DFT results

a-HfO₂ slab with 6.7 surface OH per nm², reaction C6H9* + H* → BuCCH at a full inhibitor layer of 1-hexyne (bound by BuCCH + OH* → C6H9* + H2O; 5.0 per nm²), 1.19 nm² periodic slab model by r²SCAN+rVV10 (remark: this method missed its lab check on layers' densities and losses; one patch of a glass that a learned potential made; the reference surface relaxed to a lower form) => activation energy 0.72 eV, reaction energy with products adsorbed 0.04 eV, energy change of reaction, with the gaseous product released from the surface 0.56 eV, by-product desorption energy 0.52 eV
α-cristobalite SiO2(101) with 4.9 single silanols per nm², reaction O-MoOCl3* + H2O → O-MoOCl2(OH)* + HCl (co-reactant's ligand exchange; following O-H* + MoOCl4 → O-MoOCl3* + HCl; the grafted Mo is bonded to one O of the surface), 1.63 nm² cell by r²SCAN+rVV10 (remark: not checked against measurements) => ΔE_ads before reaction (negative if bound) -0.96 eV, reaction energy from separated reactants to separated products 0.25 eV, reaction energy at the most stable site found, from separated reactants to separated products -0.12 eV, reaction energy from separated reactants to adsorbed products, before desorption -0.34 eV, product desorption energy 0.59 eV